According to transition-state theory on r2SCAN+rVV10, the reaction Si-O + CH3OH → Si-OCH3 + H-O of one molecule with one Si-O bond in Si30C10O55H30 model of organosilicate glass (SiCOH) with a methyl-to-silicon ratio of 1:3 (for one 1.62 Å Si–O bond chosen for its low-energy transition state, attacked Si coordinated by 4 O, leaving O by 2 Si, Si–O–Si angle 122°) (remark: not checked against measurements; the glass is a bond-switching model; a higher saddle may lie on the way; no tunnelling or back reaction) has a base-10 logarithm of the ZPE-inclusive rate prefactor in s⁻¹ at 25 °C of 12.6, a log10 of the rate constant in s⁻¹ from the pre-reaction complex at 400 °C of 4.2, a log₁₀ of the pseudo-first-order rate constant per bond in s⁻¹, in equilibrium with gas at 1 bar and 400 °C of 1.4, a base-10 logarithm of the ZPE-inclusive rate prefactor in s⁻¹ at 400 °C of 11.7, a log10 of the rate constant in s⁻¹ from the pre-reaction complex at 900 °C of 7.1 and a log₁₀ of the pseudo-first-order rate constant per bond in s⁻¹, in equilibrium with gas at 1 bar and 900 °C of 2.9. At the transition-state theory on r2SCAN+rVV10 level, the reaction Si-O + H2 → Si-H + H-O of one molecule with one Si-O bond in non-crystalline MgSiO3 (one representative site: d(Si–O) = 1.63 Å, attacked Si neighbors 4 O, leaving O neighbors 1 Si + 2 Mg, ∠Si–O–X = 117°, 125° from this bond) (remark: not checked against measurements; a learned potential made the glass; other bonds change too; the highest of 3 saddles; includes the molecule's move from another atom, where it may react more easily; rough, as the saddle's unstable mode wasn't resolved; a higher saddle may lie on the way; no tunnelling or back reaction) shows a base-10 logarithm of the ZPE-inclusive rate prefactor in s⁻¹ at 25 °C of 13.0, a base-10 logarithm of the ZPE-inclusive rate prefactor in s⁻¹ at 400 °C of 12.9 and a base-10 logarithm of the ZPE-inclusive rate prefactor in s⁻¹ at 900 °C of 12.8. At the transition-state theory on r2SCAN+rVV10 level, the reaction Si-O + HBr → Si-Br + H-O of one molecule with one Si-O bond in non-crystalline SiOCN with 11 atom % H (represented by Si40O40N18C10H14) (for one 1.63 Å Si–O bond chosen for its low-energy transition state, attacked Si coordinated by 4 O, leaving O by 2 Si, Si–O–Si angle 156°) (remark: not checked against measurements; the glass is a bond-switching model; no tunnelling or back reaction) shows a base-10 logarithm of the ZPE-inclusive rate prefactor in s⁻¹ at 25 °C of 10.7, a log10 of the rate constant in s⁻¹ from the pre-reaction complex at 400 °C of 3.3, a log₁₀ of the pseudo-first-order rate constant per bond in s⁻¹, in equilibrium with gas at 1 bar and 400 °C of 0.7, a base-10 logarithm of the ZPE-inclusive rate prefactor in s⁻¹ at 400 °C of 11.1, a log10 of the rate constant in s⁻¹ from the pre-reaction complex at 900 °C of 6.7 and a log₁₀ of the pseudo-first-order rate constant per bond in s⁻¹, in equilibrium with gas at 1 bar and 900 °C of 2.6. At the transition-state theory on r2SCAN+rVV10 level, the reaction B-O + H2 → B-H + H-O of one molecule with one B-O bond in BSG (Si30B8O72, B:Si = 4:15) (one scissile bond (1.37 Å, chosen for a low TS), attacked B center bound to 3 O, leaving-group O to 1 B and 1 Si at 125° to the scissile bond) (remark: not checked against measurements; the glass is a bond-switching model; the attacked bond doesn't fully break; no tunnelling or back reaction) shows a base-10 logarithm of the ZPE-inclusive rate prefactor in s⁻¹ at 25 °C of 10.0, a log10 of the rate constant in s⁻¹ from the pre-reaction complex at 400 °C of -4.2, a log₁₀ of the pseudo-first-order rate constant per bond in s⁻¹, in equilibrium with gas at 1 bar and 400 °C of -7.8, a base-10 logarithm of the ZPE-inclusive rate prefactor in s⁻¹ at 400 °C of 10.1, a log10 of the rate constant in s⁻¹ from the pre-reaction complex at 900 °C of 1.7 and a log₁₀ of the pseudo-first-order rate constant per bond in s⁻¹, in equilibrium with gas at 1 bar and 900 °C of -1.7.